DFT results

Within MS0, AgHg2ScSe3S (space group Cm) is found to have an electron band mass of 0.22 m_e. KNaZn2As2 (space group P-3m1) was studied in DD-PBE0, where its calculated direct band gap equals 0.800 eV. ZnGa2STe2Se (space group P1) (-0.8% biaxial strain in the (100) plane) was studied in r²SCAN, where its longest S–X distance (X = first-shell neighbor) equals 2.378 Å and its relative change in the (100) interplanar spacing equals 0.609 %. CuZn2Si (space group #25) (fixed CuZn2Al cell) was studied in HSE (remark: doubtful), where its average Fermi velocity equals 8.990 10⁵ m/s. Within r²SCAN, Sr2Cu2MgO2S2 (space group #139) is found to have a volume per atom of 15.6 A^3/atom. Pt4Ta3Nb (space group #139) was studied in PET-MAD-S 1.6 (machine-learned potential), where its incompressibility equals 230 GPa. Hf3ZrTi2N6 (space group #187) was studied in HSE (remark: doubtful: it includes the strain energy of another functional's geometry), where its heat of formation equals -1.71 eV atom⁻¹. Within PET-MAD-S 1.6 (machine-learned potential), InAlPAs (space group #160) (+0.5% (0001) biaxial strain) is found to have a volume per atom of 24.5 A^3/atom. Within GGA-PBEsol, InGa5Sb6 (space group #115) (remark: without LO-TO splitting) is found to have a highest Γ-point phonon frequency of 220 1/cm. layered perovskite LiLaTiO4 was studied in HSE, where its calculated direct band gap equals 4.149 eV. TaW6 (space group #166) was studied in GFN1-xTB (tight binding), where its softest optical mode frequency at q = 0 (negative if unstable) equals 126.4 1/cm. Within r²SCAN, NbW (space group #65) (at p = 2.5 GPa) is found to have a λ of 0.295 and an electron mean free path at 300 K of 14.82 nm.